Computed values

Si DB (N_3 back-bonds) with added Cl, Si3N4 on polar Al0.25Ga0.75N, near-interface, 1.0 Å into amorphous Si3N4 from interface 2 (N face, (000-1), of Al0.25Ga0.75N) by HSE06 (remark: one site in one model; shallow levels aren't counted; a lower structure may be missing) → stable charge from the valence band maximum to the conduction band minimum of Al0.25Ga0.75N 0.00 e